Computed values

1. clean (0001) surface of ruthenium in comparison with amorphous Ta2O5 bearing 4.7 OH per square nanometer, initial uptake of tricarbonyl(trimethylenemethane)ruthenium after the inhibitor bis(dimethylamino)dimethylsilane (100 Pa; a layer with a one-molecule gap in each cell wherever it stays), precursor at 10 Pa: transition-state theory on optB88-vdW//r2SCAN+rVV10 (no better than guessing on published processes) (remark: r2SCAN+rVV10 missed its lab check on sticking probabilities; first steps on ideal surfaces, not a film's selectivity; one patch of a glass that a learned potential made; the limits are for a further step that takes 1 s or no time; the slab has a lower form; this approach missed its lab check on selectivity; uptake on Ru(0001) may be too high) lower bound on log10 of the ratio of uptake rates, Ru(0001) to Ta2O5, at 150 °C 10.1, lower bound on log10 of the ratio of uptake rates, Ru(0001) to Ta2O5, at 250 °C 9.1, upper estimate of log10 of the uptake rate on Ru(0001) relative to Ta2O5 at 150 °C 14.1, upper estimate of log10 of the uptake rate on Ru(0001) relative to Ta2O5 at 250 °C 14.9